FeS2O6F2 (C2) was studied in PBEsol+U+V, where its d-state share of the valence band edge calculated with PBEsol+U+V equals 9 %, its average linear-response Hubbard U equals 8.27 eV and its mean linear-response V (metal–ligand) equals 1.44 eV.

FeAlF5 (Immm) was studied in PBEsol+U+V, where its d-state share of the valence band edge calculated with PBEsol+U+V equals 91 %, its average linear-response Hubbard U equals 6.98 eV and its mean linear-response V (metal–ligand) equals 1.22 eV.

Within PBEsol+U+V, CaFeF5 (C2/c) is found to have a d-state share of the valence band edge calculated with PBEsol+U+V of 26 %, an average linear-response Hubbard U of 5.18 eV and a mean linear-response V (metal–ligand) of 1.57 eV.

cubic K3FeF6 (potassium iron fluoride) (Fm-3m) was studied in PBEsol+U+V, where its d-state share of the valence band edge calculated with PBEsol+U+V equals 27 %, its average linear-response Hubbard U equals 4.67 eV and its mean linear-response V (metal–ligand) equals 1.50 eV.